Computed values

Fluorine incorporated on the oxygen sublattice adjacent to lutetium incorporated on the hafnium sublattice in baddeleyite-type HfO$_{2}$ (charge -1, spin 1/2, on the O site with 3 Hf at a mean 2.08 Å, about C1 symmetry, nucleus: Hf with 7 O at 2.07 to 2.25 Å, 3.2 Å from the atom with the most spin) was studied in hybrid DFT (HSE06) (remark: hardly checked against measurements for such a metal; the orbital term is left out, and may be large; the isotropic part lacks core polarization), where its principal ¹⁷⁷Hf hyperfine value (smallest in size) equals -6.87 MHz, its principal ¹⁷⁷Hf hyperfine value (middle in size) equals -23.7 MHz and its principal ¹⁷⁷Hf hyperfine value (largest in size) equals -25.9 MHz.